DFT results

dimerized Si(100)-(2×1) surface saturated with one Cl atom per dimer atom, reaction HfCl4 → HfCl3* + Cl* (opening one of the surface's Si-Si bonds), 1.18 nm² cell by r2SCAN+rVV10 (remark: this method missed its lab check on barriers; a higher saddle may lie on the way; a lower path may exist; the saddle covers only part of the step) -> Ea from the adsorbed state 2.34 eV, transition-state energy relative to the separated reactants 2.00 eV
monoclinic hafnium oxide, complex of a vacancy on the O sublattice and a Nb-on-Hf substitution (VO–NbHf), on the O site with 4 Hf neighbours at a mean 2.20 Å, net spin 1 μB at charge -2 and 2 μB at charge -3, in a metastable form at charge -3 by hybrid DFT (HSE06) (remark: one charge would lose its carrier to a band; the host also self-traps holes; such values missed their lab check) -> emission bandwidth at 0 K for hole capture by a center of charge -3 0.44 eV
bare a-InGaZnO4 surface, C atom (in C2H5; bonded to 2 H and C, and to Ga of the surface) of reacted GaEt3 (split into C4H10Ga (on O) and C2H5 (on Ga)), coverage 0.86 per nm² by r2SCAN+rVV10 (remark: one small patch, and a learned potential made the glass; other products may be lower) -> shortest C–H bond 1.09 Å, max. C-H bond distance 1.10 Å, r(C-C) 1.53 Å, adsorbate–substrate bond distance d(C–Ga) 1.95 Å, height above the topmost non-hydrogen atom of the adsorbate-free surface -0.6 Å
α-quartz silica, F-on-O substitution (FO), net spin 0 μB at charge +1 and 1 μB at charge 0 by HISS (remark: one charge is never the lowest (negative U); such values missed their lab check) -> reorganisation energy λ for q = +1, starting at the q = 0 equilibrium geometry 3.42 eV
the reaction CH2CH* + O* → C2H2* + OH* on Ru(0001) by optB88-vdW//rev-vdW-DF2 (remark: the same calculation in rev-vdW-DF2 missed its lab check) -> Ea relative to separately adsorbed reactants 1.39 eV
aqueous cleavage of the Si-N bond of SiH3-NHSiH3 (a cluster model of hydrogen-rich nitride or polysilazane) by F⁻, 3 further explicit waters, etchant at 1 mol/L, associative path by LC-ωPBE-D3(BJ)/SMD//B3LYP-D4 (remark: this method missed its lab check; rough, as its top isn't a saddle; ωB97M-V's Si-N barriers are far below those from measured etch rates) -> Gibbs energy of activation at 25 °C taken as the largest increase from the reactants or any preceding minimum 81.5 kJ/mol, base-10 logarithm of the per-bond Eyring rate in s⁻¹ at 25 °C and an etchant concentration of 1 mol L⁻¹ -1.5
protolytic elimination of HBr from SiBr4 + HCOOH to form SiBr3OCHO in the gas phase by PBE0-D3(BJ)//ωB97X-D3(BJ) (remark: the same calculation in ωB97M-V missed its lab check on activation energies; part of the path wasn't followed, so the barrier may be higher) -> H(TS) − H(separated reactants) at 298 K on the singlet (S = 0) surface 66.5 kJ/mol
β-silicon nitride, P-on-Si substitution (PSi), net spin 1 μB at charge 0 and 0 μB at charge -1, in a metastable form at charge 0 by HISS (remark: one charge is never the lowest (negative U); it has rearranged away from the named sites; one vibration describes it poorly; from an extrapolated curve; such barriers missed their lab check, and real ones can be far lower) -> classical activation energy for hole capture at charge -1, from the CC diagram 0.62 eV
reaction Rh(acac)(cod)* → Rh(acac)* + cod* on Rh(111), acac: acetylacetonate, cod: 1,5-cyclooctadiene by rev-vdW-DF2 (remark: this method puts whole depositions too far uphill) -> reaction energy E_rxn, non-interacting separate adsorbates 0.80 eV